h-BN in P63/mmc, B on N's site, at the measured lattice, charge -1, spin 1/2, about C3v symmetry, nucleus: B with 2 N at 1.46 Å and 1 B at 1.57 Å, 1.57 Å from the atom with the most spin, mean of 3 alike / HSE06 (remark: in a test radical the isotropic part was over 25% off the all-electron value) / isotropic hyperfine parameter a for ¹¹B -13.8 MHz / ¹¹B anisotropic hyperfine constant b (A∥ = a + 2b) 5.63 MHz